Calculated properties

Calculations on Cs2KRbAu4Se4 (Imm2) with HISS yield a calculated minimum vertical band gap of 3.161 eV. Calculations on AgCNS (R3m) with DD-RSH-CAM yield a calculated minimum vertical band gap of 5.210 eV.